Q: What does LDA give for Zn/Ge co-substituted wurtzite GaN with cation-site fractions of 12.5% Zn and 12.5% Ge (unstressed, disorder represented by a single Ga36Zn6Ge6N48 quasirandom cell) (remark: not checked against measurements)?
A: The piezoelectrically stiffened longitudinal sound velocity along the c axis is 7.94 km/s.

Task: estimate the rev-vdW-DF2 result for SiH2Cl2(ads) on (Co,Si)-terminated CoSi(100) (Si precoverage = 13.7 atoms/nm²) (in-plane cell area 1.17 nm²).
Answer: Cl-Si bond length of the adsorbed species 2.06 Å and Si-H bond length of the adsorbed species 1.48 Å

Task: estimate the r²SCAN on r²SCAN+rVV10 geometries result for an S atom (bonded to 6 F) of intact adsorbed SF6 on clean monoclinic ZrO2(-111) surface (areal coverage of 0.75 per square nanometer) (remark: less sure, as electrons probably drifted into a level that the hole pulls down).
Answer: q_Bader(S) with the core hole (hole charge included) 2.97 e and adsorbate's uptake of Bader electrons in response to core ionisation (overstates the charge transfer) 0.55

Q: What does LAK with a full core hole on r²SCAN geometries give for an O atom (neighbours In at 2.12 Å (which has 5 O), In at 2.13 Å (5 O), In at 2.18 Å (5 O)) in amorphous ternary oxide containing indium and zinc in a mole ratio of 2 to 1 (pristine, quenched model 5, 1 eV broadening, energies calibrated against the measured ZnO peak) (remark: such values missed their lab check; a learned potential made the glass)?
A: The O K-edge XANES onset energy at σ = 0.25 Mb is 531.55 eV, the spectral centroid Ec of the oxygen K-edge absorption in the range 528 to 548 eV is 538.07 eV, the position of the 1st of 2 absorption peaks at the O K edge is 533.1 eV and the E_peak (O K-edge XAS, 2nd of 2 peaks) is 535.8 eV.